Computed values

| Compound | Symmetry | System | Theory | Remark | Net magnetic moment [μB/atom] | measured |
|---|---|---|---|---|---|---|
| GdVO4 | P4/nbm | - | DFT-PBEsol | - | 1.17 | - |
| Rb2VF4 | I4/mmm | spins parallel | DFT-PBEsol | - | 0.43 | - |
| TiNaCs2Cl6 | Fm-3m | at 6 GPa | optB88-vdW | - | 0.10 | - |
| GaPtV | Cmcm | -3% uniaxial strain along [010] | DFT-HSE06 | - | 0.00 | - |
| SrFe2Se4 | I4/m | +2.4% biaxial strain in the (001) plane | PBEsol+SOC | - | 0.19 | - |
| Al4Co6Rh3Ag3 | Cm | - | DFT-r2SCAN | - | 0.69 | - |
| PtNiFe2Ge8 | Immm | - | DFT-HSE06 | - | 0.18 | - |
| MoSnO4 | I41md | - | DFT-r2SCAN | - | 0.33 | - |
| FeCdC2O6 | R-3 | spins alternating (10-11) planes | DFT-HSE06 | - | 0.00 | - |
| Tl2MoBr5I | I4mm | - | DFT-HSE06 | - | 0.22 | - |
| Ni4Pd4Fe | C2/m | +2% biaxial strain in the (100) plane | DFT-r2SCAN | - | 0.88 | - |
| Pu | P63/m | - | OFR2 | doubtful | 2.04 | - |
| Fe4Co2PdNi3 | Amm2 | - | BEEF-vdW | - | 1.63 | - |
| Sr2NiO4 | Fd-3m | - | DFT-r2SCAN | - | 0.57 | - |
| V3CuO8 | C2/m | -1% biaxial strain in the (010) plane | DFT-r2SCAN | doubtful: the result may have an error that comes from the set-up or the analysis | 0.17 | - |
| Cu3WTi4 | P4/mmm | -4.5% biaxial strain in the (100) plane | PBEsol+SOC | - | 0.19 | - |
| Fe2La2O3S2 | I4/mmm | +2.4% uniaxial strain along [110], other dimensions held | DFT-PBEsol | - | 0.87 | - |
| body-centered cubic Ni | - | - | DFT-PBEsol | - | 0.54 | Ni (bcc, Im-3m): saturation moment per atom 0.52 μB (film, grown on GaAs(100), thickness up to 3.5 nm) |
| Pb2NiCoZr2 | P-4m2 | - | PBEsol+SOC | - | 0.11 | - |
| CuCoW2Nb4 | R-3m | - | DFT-HSE06 | - | 0.19 | - |
| Cu3Ni2Co2 | Imm2 | at 8 GPa | DFT-r2SCAN | - | 0.68 | - |
| MoNbHfS6 | R3 | - | rVV10 | not the ground state | 0.16 | - |
| ordered Ni3In0.5Al0.25Ga0.25 | I4/mmm | -2.4% biaxial strain in the (001) plane | DFT-PBEsol | - | 0.16 | - |
| CoRu3MoTi3 | P4mm | +3% biaxial strain in the (100) plane | HSEsol | - | 0.30 | - |